DFT results

crystal	space group	case	method	remark	result
ordered GaP0.4As0.6	I-4m2	-1% uniaxial strain along [100]	PET-OMAD-S+D3(BJ) (machine-learned potential)	-	energy relative to the unstrained cell 0.677 meV/atom; uniaxial stress, positive in tension -1.071 GPa
MoSSe	-	freestanding sheet, +1.5% biaxial strain in its plane	Stillinger-Weber (force field)	-	energy relative to the unstrained cell 5.250 meV/atom; mean in-plane stress, positive in tension 1.806 N/m
Ga3InAl2As6	P31m	-0.8% biaxial strain in the (0001) plane	MACE-MPA-0 (machine-learned potential)	-	energy relative to the unstrained cell 1.409 meV/atom; mean in-plane stress, positive in tension -1.164 GPa
RuZrGe2Si2	C2	-3% uniaxial strain along [010], other dimensions held	PBE	-	energy relative to the unstrained cell 8.190 meV/atom; uniaxial stress, positive in tension -6.027 GPa
omega-phase titanium	-	-0.5% uniaxial strain along [11-20]	PET-OMAD-S (machine-learned potential)	-	energy relative to the unstrained cell 0.244 meV/atom; uniaxial stress, positive in tension -0.875 GPa
ordered Si0.5Ge0.5	Pmma	+2.4% biaxial strain in the (100) plane	LDA	-	energy relative to the unstrained cell 13.85 meV/atom; mean in-plane stress, positive in tension 4.276 GPa
SrZrO3	Cmcm	-0.75% biaxial strain in the (001) plane	CHGNet 0.3.0 (machine-learned potential)	-	energy relative to the unstrained cell 1.153 meV/atom; mean in-plane stress, positive in tension -1.757 GPa
CoPtCu6	P-6m2	+1.5% biaxial strain in the (0001) plane, other dimensions held	PBE	doubtful	energy relative to the unstrained cell 5.654 meV/atom
zinc germanium dinitride (ZnGeN2)	R3m	+0.75% shear strain between [11-20] and [1-100]	revPBE+D3(BJ)	-	energy relative to the unstrained cell 0.132 meV/atom; shear stress 0.540 GPa
AgAuCu2	Pmm2	-0.5% biaxial strain in the (001) plane	EAM (force field)	-	energy relative to the unstrained cell 0.371 meV/atom; mean in-plane stress, positive in tension -0.809 GPa
ZnZr4GeC2	P-6m2	-1.2% uniaxial strain along [11-20]	SevenNet-0 (machine-learned potential)	-	energy relative to the unstrained cell 0.874 meV/atom; uniaxial stress, positive in tension -1.361 GPa
boron monoarsenide (BAs)	P6_3/mmc	-1.5% biaxial strain in the (0001) plane	r²SCAN+rVV10	-	energy relative to the unstrained cell 12.60 meV/atom; mean in-plane stress, positive in tension -7.509 GPa
ordered In0.5Ga0.5N	P-4m2	-2% biaxial strain in the (001) plane	PBEsol	-	energy relative to the unstrained cell 7.076 meV/atom; mean in-plane stress, positive in tension -4.153 GPa
PbSi5	C2/m	+2% biaxial strain in the (010) plane	PBEsol	-	energy relative to the unstrained cell 8.178 meV/atom; mean in-plane stress, positive in tension 2.742 GPa
diamond (carbon)	-	+3% biaxial strain in the (001) plane, other dimensions held	GFN1-xTB (tight binding)	-	energy relative to the unstrained cell 39.12 meV/atom; mean in-plane stress, positive in tension 35.37 GPa
alpha-gallium sesquioxide	R-3c	+1.2% biaxial strain in the (0001) plane	GFN1-xTB (tight binding)	-	energy relative to the unstrained cell 2.694 meV/atom; mean in-plane stress, positive in tension 3.407 GPa
NiCoFe2	P4/mmm	-1.5% biaxial strain in the (001) plane	PET-OMat-S (machine-learned potential)	-	energy relative to the unstrained cell 2.783 meV/atom; mean in-plane stress, positive in tension -2.310 GPa
Sn2TaHfS8	-	freestanding sheet, +0.75% biaxial strain in its plane	PET-OMat-S (machine-learned potential)	-	energy relative to the unstrained cell 1.107 meV/atom; mean in-plane stress, positive in tension 0.595 N/m
AlInO3	R3c	-2% biaxial strain in the (0001) plane	PET-OMat-S (machine-learned potential)	-	energy relative to the unstrained cell 11.68 meV/atom; mean in-plane stress, positive in tension -9.142 GPa
GaInAsSb	P3m1	+4.5% shear strain between [0001] and [1-100]	optB88-vdW	-	energy relative to the unstrained cell 3.741 meV/atom; shear stress 0.900 GPa
ScTi6Nb	P-6m2	+1.5% shear strain between [1-100] and [0001]	MACE-MPA-0 (machine-learned potential)	-	energy relative to the unstrained cell 0.395 meV/atom; shear stress 0.472 GPa
gallium monosulfide (GaS)	-	freestanding sheet, +1.6% uniaxial strain along a shortest lattice vector	PBEsol	-	energy relative to the unstrained cell 1.472 meV/atom
chlorargyrite (silver monochloride)	-	-3% biaxial strain in the (111) plane	PBE+D3(BJ)	-	energy relative to the unstrained cell 2.287 meV/atom; mean in-plane stress, positive in tension -0.630 GPa
SnTi2Sr3O9	P4/mmm	-1.6% uniaxial strain along [001]	PBEsol	-	energy relative to the unstrained cell 3.190 meV/atom; uniaxial stress, positive in tension -5.033 GPa